Computed values

## monoclinic HfO2 (P21/c), Nb on Hf's site next to interstitial H, net spin 1 μB at charge -1 and 2 μB at charge -2, in a metastable form at charge -1
HISS results
remark: the pair isn't bound at some charges
ΔQ (-1/-2): 1.57 amu^½ Å
largest single-atom relaxation between charge states -1 and -2: 0.13 Å

## α-cristobalite SiO₂(101) with a single-silanol density of 4.9 nm⁻², band of the bend of OH bonded to In and Si (one mode per cell) at the reacting site after the step In-O-H* + HfCl4 → In-O-HfCl3* + HCl (earlier: InMe3 binds at O-H and loses Me as CH4, then H2O replaces the grafted group's Me with OH, releasing CH4 (twice)), computational cell 1.6 nm² in area
rev-vdW-DF2 results
remark: such values missed their lab check in r2SCAN+rVV10; the product may have lower forms
harmonic frequency: 1098 cm-1